Simulation summary

missing W atom in amorphous W50Si20N30, mean over sites
functional: RPBE on r2SCAN geometries
remark: not checked against measurements; a learned potential made the glass; sites were chosen for an easy hop of the host's atom
barrier for a neighbouring W atom to hop in: 1.14 eV

missing W atom in amorphous WSi2, mean over sites
functional: RPBE on r2SCAN geometries
remark: not checked against measurements; a learned potential made the glass; sites were chosen for an easy hop of the host's atom
barrier for a neighbouring W atom to hop in: 2.23 eV